When orthorhombic GaZrF7 [Pnma, #62] is calculated with hybrid DFT (HSE06), the computed lowest direct bandgap is 8.00 eV.